DFT results

When Nb$_4$CP$_3$ in Pmmm (under 10 GPa pressure) is calculated with DFT-PBEsol, the unit-cell edge length a is 3.344 Å, the lattice constant b is 4.827 Å, the c is 6.976 Å, the ρ is 7.028 g/cm³, the mean nearest-neighbour distance is 2.332 Å and the minimum first-shell distance around C is 2.200 Å.